Calculations on SiMe3(NMe2) adsorbed on hydroxylated monoclinic HfO2(001), with 7.6 bridging OH per nm² (molecular adsorbate, areal density 0.95 nm⁻²) with r²SCAN+rVV10 yield a shortest interfacial H-Hf bond, adsorbate H to substrate Hf of 2.68 Å, an O-H(surf)···N hydrogen bond length (shortest, H···N) of 1.69 Å, a largest-magnitude change in Si-N bond length on adsorption (signed) of 0.030 Å, a largest-magnitude change in C-N bond length on adsorption (signed) of 0.015 Å and a largest-magnitude change in Si-C bond length on adsorption (signed) of -0.010 Å.